[DFT-LDA] MgCd2ZnS3Te in Pm: average volume per atom = 24.1 Å3/atom
[GGA-PBEsol] HfTiGe2Se8 in I-4: average volume per atom = 21.6 Å3/atom